Computed values

Hf3Zr3ZnBi2 (P31m), neutral Zn-on-Zr antisite, supercell of 27 atoms; r2SCAN+SOC; density of states within about 0.4 eV of the Fermi level 0.600 states/eV per atom
ZrSeTe (P63mc); rVV10; density of states within about 0.2 eV of the Fermi level 0.256 states/eV per atom
WCoPt2 (I4/mmm), Zr substituting for W, 1 in 9; r2SCAN; lattice constant a 3.819 Å; lattice constant c 7.869 Å; mean distance from the doped site to its 12 nearest neighbours 2.805 Å; change in volume per atom 1.044 %
Sn2PtS4Se2 (Cm); rev-vdW-DF2; volume 22.6 Å³/atom
NbMo11Al4 (I-42m), neutral Nb-on-Al antisite, 32-atom supercell, referenced to the pure elements; PBEsol; formation energy 1.56 eV
W7Ni6 (R-3m), (10-11) slab, 4.1 Å thick film; MEAM (force field); surface energy 3.21 J/m2
Zr3NbCu2 (P4/mmm), (1 0 1) slab, 9.3 Å thick film; PBEsol; surface energy 2.08 J/m2
In2Al3N5 (C2), (100) surface, 3.6 Å film; N12; electron affinity 3.98 eV
half-Heusler TiNiGe (F-43m); r2SCAN+rVV10; electron effective mass 0.93 m_e
Ti3FeRh2 (P4/mmm), (1 0 1) slab, 5.6 Å thick film; r2SCAN (remark: doubtful); density of states within about 0.2 eV of the Fermi level 0.592 states/eV per atom
La2Cr2C3 (C2/m), Fe incorporated on the Cr sublattice, substitution level 1/8; r2SCAN+rVV10; density of states within about 0.4 eV of the Fermi level 0.649 states/eV per atom
SrHOI (C2/m); vdW-DF-cx; calculated widest gap near the Fermi level 4.070 eV; calculated gap between filled and empty levels 4.070 eV
TiGeO4 (C2/m), (1 1 0) slab, 3.5 Å thick film; r2SCAN+D3(BJ); electron affinity 4.76 eV
Ba2Ag2AsSb (P-6m2); PBEsol; bulk modulus 48 GPa
TlInSb4 (P6/mmm), neutral Sb-on-Tl antisite, supercell of 36 atoms; r2SCAN; density of states within about 0.4 eV of the Fermi level 0.478 states/eV per atom
CdHg2SSe2 (Cmc21); PBEsol; lattice constant a 12.81 Å; lattice constant b 7.396 Å; lattice constant c 6.982 Å; density 7.066 g/cm³; mean distance to the nearest neighbour 2.575 Å; mean distance from Cd to its 4 nearest neighbours 2.587 Å